Formula	System	Method	Remark	Result
α-cristobalite SiO2(101) with 4.9 single silanols per nm²	Cl atom (in C3H7Cl2HfO; bonded to Hf; accepting an H bond from O; one of 2 alike) of the adsorbed product of the step O-HfCl3* + iPrOH → O-HfCl2(OiPr)* + HCl (earlier: HfCl4 binds at O-H and loses Cl as HCl), coverage 0.61 per nm²	HSE06 ΔSCF on r2SCAN+rVV10 geometries	its lab check passed, but had no case like this; the product may have lower forms	Cl 2p3/2 BE (vs. E_vac of the adsorbate-free surface, one-point calibration to experiment) 204.78 eV
dimerized Si(100) (2×1) with a monolayer of H, one on each dimer atom	Cl atom (bonded to Ta; Cl-Ta 2.32 Å; one of 4 alike) of intact adsorbed TaCl5, adsorption density 0.85 nm⁻²	HSE06 ΔSCF on r2SCAN+rVV10 geometries	its lab check passed, but had no case like this	Cl 2p3/2 BE (vs. E_vac of the adsorbate-free surface, one-point calibration to experiment) 203.85 eV
bare a-Al2O3	Cl atom (bonded to Hf; Cl-Hf 2.36 Å) of intact adsorbed HfCl4, adsorption density 0.90 nm⁻²	HSE06 ΔSCF on r2SCAN+rVV10 geometries	its lab check passed, but had no case like this; one small patch, and a learned potential made the glass; at best metastable, as a reacted form is lower	Cl 2p3/2 BE (vs. E_vac of the adsorbate-free surface, one-point calibration to experiment) 204.71 eV
clean (10-10)-oriented AlN surface	Cl atom (bonded to Mo, and to Al of the surface) of intact adsorbed MoO2Cl2, adsorption density 1.08 nm⁻²	PBEsol ΔSCF on r2SCAN+rVV10 geometries	its lab check passed, but had no case like this; partly dissociated, with a bond stretched by over 18%; at best metastable, as a reacted form is lower	Cl 2p3/2 BE (vs. E_vac of the adsorbate-free surface, one-point calibration to experiment) 204.22 eV
Rh(111) (clean surface)	Cl atom (bonded to Si, and to Rh of the surface) of intact adsorbed SiMe3Cl, adsorption density 1.01 nm⁻²	r2SCAN ΔSCF on r2SCAN+rVV10 geometries	its lab check passed, but had no case like this; at best metastable, as a reacted form is lower	Cl 2p3/2 core-level binding energy relative to EF (calibrated against one experimental peak) 199.62 eV
bare NiSi (010) substrate (Pnma axes, b < a, c)	Cl atom (in ClH2Si; bonded to Si, and to Ni of the surface) of reacted SiH2Cl2 (split into ClH2Si (on Ni and Si) and Cl (on Si)), adsorption density 0.89 nm⁻²	r2SCAN ΔSCF on r2SCAN+rVV10 geometries	its lab check passed, but had no case like this; the thin slab distorts; the surface is metastable, as it has a lower form; other products may be lower	Cl 2p3/2 core-level binding energy relative to EF (calibrated against one experimental peak) 199.45 eV
bare β-Si3N4 (0001) surface	Cl atom (bonded to Al, and to Si of the surface) of intact adsorbed AlMe2Cl, adsorption density 0.67 nm⁻²	HSE06 ΔSCF on r2SCAN+rVV10 geometries	its lab check passed, but had no case like this; the surface is metastable, as it has a lower form; at best metastable, as a reacted form is lower	Cl 2p3/2 BE (vs. E_vac of the adsorbate-free surface, one-point calibration to experiment) 206.46 eV
bare Ir(111)	Cl atom (bonded to Ta) of intact adsorbed TaCl5, coverage 0.98 per nm²	PBEsol ΔSCF on r2SCAN+rVV10 geometries	its lab check passed, but had no case like this; a charge-transfer final state, so the main line may lie higher	Cl 2p3/2 core-level binding energy relative to EF (calibrated against one experimental peak) 198.01 eV